Calculated properties

monoclinic hafnium oxide, F interstitial, net spin 1 μB at charge 0 and 0 μB at charge -1, in a metastable form at charge 0 by HISS (remark: such values missed their lab check) => vertical emission energy for radiative capture of an electron by the defect in charge state 0 3.04 eV, vertical optical transition energy for electron ionization at q = -1 6.43 eV
germanium (Ge), substitutional O impurity, net spin 0 μB at charge 0 and 1 μB at charge -1 by HSE06 hybrid DFT (remark: it has rearranged away from the named sites; such energies were too low in their lab check) => vertical emission energy for radiative capture of an electron by the defect in charge state 0 0.35 eV, vertical optical transition energy for electron ionization at q = -1 0.57 eV, E_em for hole capture at q = -1 (vertical, if radiative) 0.22 eV, vertical photoionization energy for hole emission from charge state 0 0.44 eV